- hydrogenated amorphous carbon (a-C:H) with 36% H (modelled as C96H54), reaction C=C + HCl → C(Cl)-CH of one molecule with one C=C bond, at one 1.34 Å bond picked for a low transition state, with the attacked C bonded to 3 C, and the double bond's other C to 1 H and 2 C at angles of 119° and 126° to the bond, with the molecule beside it, before it reacts: r2SCAN+rVV10 (remark: the glass is a bond-switching model) distance from the attacked C to the double bond's other C 1.35 Å, internuclear distance r between the attacked carbon and the chlorine of the attacking molecule 3.22 Å, separation between the incoming molecule's Cl and the transferred H 1.33 Å, distance from the double bond's other C to the transferred H 1.85 Å